Simulation summary

Within r2SCAN, from the optical spectrum, In3Ga4 (Pbcm) is found to have an ω$_{p}$,intra of 6.00 eV.

the HfSn$_{2}$S$_{4}$ (001) surface (Pnma) was studied in r2SCAN+rVV10, where its specific surface energy equals 0.23 J/m^2.

Within Boltzmann equation in r2SCAN+rVV10, orthorhombic magnesium germanium nitride is found to have a proportion of κ$_{L}$ due to wave-like phonon tunnelling at 300 K (Boltzmann equation, r2SCAN) of 0.40 %, a κ$_{L}$,max/κ$_{L}$,min at 300 K (r2SCAN, BTE) of 1.09, a lattice thermal conductivity along the least conductive direction at 300 K (dispersion-corrected r2SCAN) of 63.3 W/mK, an average phonon broadening relative to mode frequency at 300 K from the BTE with the r2SCAN functional of 0.40 % and an average lattice thermal conductivity at 300 K from the Boltzmann transport equation with r2SCAN of 66.37 W/mK.

the Pt$_{8}$Te (211) surface (I4/mmm) was studied in r2SCAN+rVV10, where its vacuum work function equals 5.16 eV.

Within the Boltzmann equation for a metal (r2SCAN, scaled by Ziman's formula, with PBEsol's spin-orbit correction), Hf3C2N (P-3m1) (spin-orbit: if heavy) is found to have an electrical resistivity due to phonon scattering at 77 K in the Ziman approximation, using r2SCAN with any correction for spin-orbit interaction of 0.95 μΩ-cm.

Within r2SCAN+rVV10, ordered ZnSb$_{0.5}$As$_{0.5}$ (P2$_{1}$2$_{1}$2$_{1}$) is found to have a bulk elastic modulus of 65 GPa.

Ra$_{2}$U$_{2}$O$_{7}$ (Fd$\bar{3}$m) was studied in r2SCAN+U, where its formation enthalpy equals -3.37 eV per atom.

Ta$_{4}$Ru$_{2}$C (Fd$\bar{3}$m) was studied in r2SCAN, where its rigidity modulus equals 106 GPa and its Young's modulus (Y) equals 280 GPa.

Within r2SCAN+rVV10, In$_{3}$Se (R$\bar{3}$m) is found to have a rigidity modulus of 20 GPa and a Young's modulus (Y) of 51 GPa.

The (100) surface of LiNiPdSb (P4/nmm) (no spin) was studied in r2SCAN, where its vacuum work function equals 4.07 eV.

Tl$_{4}$PbTe$_{3}$ (I4/mcm) (temperature: 600, bands: hse06, doping: 21) was studied in Boltzmann transport in two models of scattering (r2SCAN's bands fitted to HSE06's, with spin-orbit coupling), where its two-signed thermopower at 600 K equals 0.0 μV/K.

Ni$_{10}$Si$_{2}$AsO$_{16}$ (R$\bar{3}$m) was studied in r2SCAN, where its mass density equals 5.85 g/cm3, its cohesive energy of the solid equals 5.12 eV per atom and its Fermi-level density of states equals 0.374 per eV per atom.

Within r2SCAN, CrZrV$_{2}$O$_{6}$ (R3) is found to have a mass density of 5.29 g/cm3 and a cohesive energy of the solid of 6.37 eV per atom.

Within r2SCAN+rVV10, Zn$_{4}$In$_{2}$As$_{3}$I$_{5}$ (Amm2) is found to have a formation enthalpy of -0.49 eV per atom.

Within r2SCAN, Mg5In2Ga (I4/mcm) is found to have a net magnetic moment μ of 0.00 μB/atom.

Within r2SCAN+U, CsCoGe$_{2}$O$_{6}$ (P$\bar{3}$1m) is found to have a formation enthalpy of -1.83 eV per atom.